{"formula": "monoclinic gallium oxide", "case": "nearest-neighbor S_O–V_O pair, first O site 3-coordinate by Ga, mean 1.91 Å, second O site 3-coordinate by Ga, mean 1.87 Å, spin-only moments 1 μB (charge +1) and 0 μB (charge 0), charge +1 in a higher-lying local minimum", "xc": "r2SCAN", "remark": "one charge is never the lowest (negative U)", "generalized coordinate change ΔQ, charge states +1/0 [amu^½ Å]": 3.30, "largest single-atom relaxation between charge states +1 and 0 [angstrom]": 0.26}